First-principles data

Ba1 Pb1 in P6_3/mmc, #194 by vdW-DF-C09 => energy of formation -0.4 eV per atom [experimental value: Ba1 Pb1 (Cmcm): formation enthalpy = -36 kcal/mol (298 K)]
CuHg2GaS4 in Aem2 by r2SCAN meta-GGA => energy of formation -0.4 eV per atom
CuV2Se4 in C2/m by r2SCAN meta-GGA => energy of formation -0.7 eV per atom
Sr2FeIr4Ge3 in P-4m2 by PET-OMat-S (machine-learned potential) => energy of formation -0.5 eV per atom
C6H8Cl4Hg2N2 in P-1, #2 by PET-MAD-S 1.6+D3(BJ) (machine-learned potential) => energy of formation -0.3 eV per atom
Fe1 Hf3 Sb2 Zr3 in P-62m, #189 by PET-OMat-S (machine-learned potential) => energy of formation -0.5 eV per atom
PtCuAl6 in P-6m2 by r2SCAN meta-GGA => energy of formation -0.2 eV per atom
Ni1 O6 Pt1 Sr2 in R-3, #148 by mBEEF (remark: doubtful: it includes the strain energy of another functional's geometry) => energy of formation -1.7 eV per atom
Pb6SnSTe6 in R3m by WC (remark: doubtful: it includes the strain energy of another functional's geometry) => energy of formation -0.4 eV per atom
Cu1 Ga1 Se3 Zn1 in Cm, #8 by r2SCAN meta-GGA => energy of formation -0.6 eV per atom
Ag1 Br3 Fr4 in Cmmm, #65 by HSE06 hybrid DFT => energy of formation -1.4 eV per atom
Al2 As1 B1 Sb2 in P3m1, #156 by WC => energy of formation 0.3 eV per atom
C3 Si1 Ta1 Ti5 in P3m1, #156 by GGA-PBEsol => energy of formation -0.6 eV per atom
Cd2 Pb1 Se2 Te1 in Immm, #71 by GGA-PBEsol => energy of formation -0.4 eV per atom
Mg4 Pt3 Zn1 in P4/mmm, #123 by r2SCAN meta-GGA => energy of formation -0.7 eV per atom
Au1 Zn5 in F-43m, #216 by HSE06 hybrid DFT (remark: doubtful: it includes the strain energy of another functional's geometry) => energy of formation 0.0 eV per atom
Ca1 H5 Ti1 in Imma, #74 by SevenNet-0 (machine-learned potential) (remark: doubtful: it relaxed to a cell whose proportions differ from the given one's by over 8%) => energy of formation -0.3 eV per atom
Sb2 Sn1 Sr2 in Cmc2_1, #36 by DFT-LDA (remark: doubtful: it includes the strain energy of another functional's geometry) => energy of formation -0.8 eV per atom
Li1 Se8 in Cm, #8 by LAK (remark: doubtful: it includes the strain energy of another functional's geometry) => energy of formation 0.0 eV per atom
Co1 Pd1 Pt1 Te6 in P312, #149 by r2SCAN meta-GGA (remark: doubtful: it includes the strain energy of another functional's geometry) => energy of formation -0.3 eV per atom
C1 Cl3 F3 Si1 in C2/m, #12 by r²SCAN+D3(BJ) => energy of formation -1.6 eV per atom
Ga3 In1 P3 Sb1 in P3m1, #156 by DFT-LDA (remark: doubtful: it includes the strain energy of another functional's geometry) => energy of formation -0.2 eV per atom
Ge2 Ir3 Si1 Ti3 in P-62m, #189 by PET-OMat-S (machine-learned potential) => energy of formation -0.8 eV per atom
Hg1 Li2 Se4 Si1 in I-42m, #121 by GGA-PBEsol => energy of formation -0.7 eV per atom